DFT results

amorphous Si52N56H16 (a model of Si-rich SiN:H at 13 at.% H concentration), reaction Si-N + HCl → Si-Cl + H-N of one molecule with one Si-N bond, at one 1.71 Å bond picked as typical, with the attacked Si bonded to 4 N, and the leaving N to 3 Si at angles of 105° and 117° to the bond, in the product by r2SCAN+rVV10 (remark: the glass is a bond-switching model; the attacked bond doesn't fully break) -> leaving-group distance d(Si–N_lg) at the attacked Si 1.84 Å, r(Si_attacked–Cl_molecule) 2.27 Å, separation of the migrating hydrogen from the molecule-derived chlorine 2.63 Å, interatomic distance between the departing N and the migrating H 1.04 Å